First-principles data

* single N-for-O substitution in amorphous-phase InGaZnO4, O site originally coordinated by Ga (1.89 Å), Zn (2.02 Å) and In (2.18 Å), E_F at the CBM, referenced to ½N2 and ½O2: HSE (remark: a learned potential made the glass; not checked against measurements, and a related check on crystals missed; a single hole may be bound too weakly; one site in one model) formation energy of the defect in the 0 charge state 4.52 eV
* MeNH2 adsorbed on bare monoclinic ZrO2(-111), adsorbed without dissociation, 0.75/nm²: rev-vdW-DF2//r²SCAN+rVV10 adsorption energy, negative when adsorption is favourable -1.36 eV
* hybrid organosilica glass (SiCOH) with CH2 substituted for one in four bridging oxygens (simulation cell Si32C16O48H32), one NH3 molecule, bottleneck geometry for a single cell: centre to nearest atom of the empty glass 1.92 Å, shortest guest–glass separation H···H 1.93 Å: rev-vdW-DF2 on r²SCAN+rVV10 geometries (remark: not checked against measurements; the glass is a bond-switching model; a lower path may be missing; the top is approximate, as no saddle converged) overall permeation barrier along the optimal minimum-energy path (MEP) through the glass, referenced to the isolated gas species 0.71 eV, bottleneck energy of the easiest diffusion path through the glass, relative to the most stable site 1.21 eV
* β-Si3N4 [P63/m], Re substitutional on Si (Re_Si), total magnetic moment 2 μB for q = -5 and 1 μB for q = -6: HSE (remark: an unsure charge correction; such barriers missed their lab check, and real ones can be far lower) ΔE_b for electron capture, q = -5 (classical, from potential energy curves along the configuration coordinate) 0.09 eV, Marcus barrier for conduction-band electron capture by the -5 charge state 0.09 eV
* a-InGaZnO (In:Ga:Zn = 4:2:3), O atom (bonded to 3 In and 1 Zn; 3.67 Å from the defect) at interstitial H (charge +1; as a hydroxyl; nearest metals Ga at 2.4 Å, In at 2.7 Å, Ga at 2.8 Å, In at 2.8 Å and In at 2.8 Å): HSE06 on r²SCAN geometries (remark: such values missed their lab check; a learned potential made the glass) C_Q (e²qQ/h) of ¹⁷O -2.32 MHz
* gas-phase dissociative electron attachment e⁻ + CHF2CHF → CHF=CHF + F⁻, parent molecule: 1,2,2-trifluoroethyl radical: CCSD(T)//ωB97X-D3(BJ) (remark: not checked against measurements) thermochemical threshold at 0 K -1.00 eV
* the gas-phase dissociation C4H2⁺ → CHCCC + H⁺, parent molecule: butadiyne: ωB97M-V//ωB97X-D3(BJ) (remark: not checked against measurements) 0 K dissociation energy 9.07 eV
* amorphous In-Zn-O with In:Zn = 2:1, O atom (neighbours Zn at 1.95 Å (which has 4 O), In at 2.10 Å (6 O), In at 2.14 Å (6 O); H at 2.27 Å; 2.27 Å from the defect) at interstitial H (charge 0; as H on metal; nearest metals Zn at 1.8 Å, Zn at 1.9 Å, Zn at 2.4 Å, In at 2.6 Å and In at 2.9 Å): r²SCAN (remark: a learned potential made the glass; the structure isn't a minimum in HSE06; this form is never the stable one in HSE06) isotropic hyperfine interaction constant of the ¹⁷O nucleus -39.0 MHz, oxygen-17 principal hyperfine parameter A of smallest magnitude -9.0 MHz, oxygen-17 principal hyperfine parameter A of intermediate magnitude -9.0 MHz, principal value of A(¹⁷O) with the largest magnitude -98.0 MHz
* Cl/Si(100) at a coverage of 10.2 nm⁻² (substrate initially bare with p(2×2) buckled dimers), recoil ejection of SiCl3 from the surface, whole SiCl3 group kicked along the outward surface normal, 1 Si–Si bond to the surface, group's Si atom 1.03 Å below the topmost atom, 1.18 nm² cell, 0 K: r²SCAN molecular dynamics (remark: this method missed its lab check on differences between elements' cohesive energies; the threshold for a recoil of one of its atoms alone could be quite different) recoil energy at the ejection threshold 3.23 eV, ratio of threshold recoil energy to frozen-atom removal energy 1.25
* amorphous Ga-Zn oxide (Ga:Zn = 2:1), O atom (bonded to 3 Ga and 1 Zn; 2.40 Å from the defect) at an O vacancy holding one H (charge -1; as H on metal; the missing O was bonded to 2 Ga and 2 Zn; nearest metals Ga at 1.1 Å, Ga at 1.7 Å, Zn at 2.5 Å, Ga at 3.2 Å and Zn at 3.4 Å): HSE06 on r²SCAN geometries (remark: such values missed their lab check; a learned potential made the glass; metals trap two of the electrons, and in HSE06 such forms are almost never as stable as charge +1; includes a lasting rearrangement of the glass) C_Q (e²qQ/h) of ¹⁷O 2.60 MHz
* reaction step from Zn(C2H5)2F* and MoOF3* to MoO(C2H5)F3* and Zn(C2H5)F* on the Mo(110) facet: harmonic transition-state theory on optB88-vdW//rev-vdW-DF2 (remark: the same calculation in rev-vdW-DF2 missed its lab check on barriers; a bond is so stretched that an adsorbate may be little more than its pieces; the barrier may be far too high, as the path may not begin at the reactant's lowest pose; only an estimate, as no saddle converged) log10(k_f/s⁻¹) at 200 °C, per site at unit coverages -1.2, log10(k_f/s⁻¹) at 300 °C, per site at unit coverages 1.2, log10(k_f/s⁻¹) at 400 °C, per site at unit coverages 2.9
* the reaction CH2NH* → CH2* + NH* on Si-terminated hexagonal MoSi2(10-11): rev-vdW-DF2 (remark: this method missed its lab check) activation energy from the adsorbed reactant 1.40 eV, transition-state energy relative to the gas-phase reactant -0.73 eV
* amorphous HfO2 with 6.7 OH per nm², bis(ethylcyclopentadienyl)ruthenium adsorbed, 1.19 nm² cell: transition-state theory on r²SCAN+rVV10 (remark: not checked against measurements; crowded by its periodic images; one patch of a glass that a learned potential made) Arrhenius activation energy of molecular desorption at 250 °C 1.29 eV, base-10 logarithm of the Arrhenius A factor for non-dissociative desorption in s⁻¹ at 250 °C 17.6, lg(k_des/s⁻¹), molecular desorption, T = 150 °C 2.2, lg(k_des/s⁻¹), molecular desorption, T = 250 °C 5.2, lg(k_des/s⁻¹), molecular desorption, T = 350 °C 7.2, lg(k_des/s⁻¹), molecular desorption, T = 450 °C 8.6
* CoSi2, A step (close-packed, with a square microfacet) on the (111) surface, fluorite structure, unreconstructed, terrace ending in a whole Si-Co-Si layer, one layer high, from the vicinal (335) surface with terraces 11.9 Å wide, second lowest-energy edge termination in PBEsol at midway chemical potentials, whose least coordinated atom is Si with 5 neighbours, stoichiometric: r²SCAN+rVV10 on rescaled PBEsol geometries (remark: such dipoles came out smaller than the few measured ones) step-induced dipole moment μ per edge repeat (μ > 0 lowers the work function) 0.341 D
* a-C:H with 36 at.% H (modeled as C96H54), one Cl2 molecule: r²SCAN+rVV10 (remark: not checked against measurements; the glass is a bond-switching model; for the intact gas, which may also react with the glass) energy of solution at the energetically preferred site (w.r.t. the free gas, negative means bound, median of 5 model cells) 1.57 eV, median solution energy over 5 cells with zero-point correction (most favourable site in each, relative to the free gas, negative if bound) 1.62 eV
* cubic TiN (titanium nitride) [Fm-3m], (553)-oriented surface, unreconstructed, vicinal to N-terminated (111), most stable step-edge termination (PBEsol, mid-range chemical potentials), lowest-coordinated atom 3-fold N, deficit of 0.67 N atoms per period relative to bulk plus terraces: RPBE on rescaled PBEsol geometries (remark: not checked against measurements; a single point with large forces left, so relaxing it would change the energy) E_surf (chemical potentials midway between the pure elements' limits) 2.63 J/m2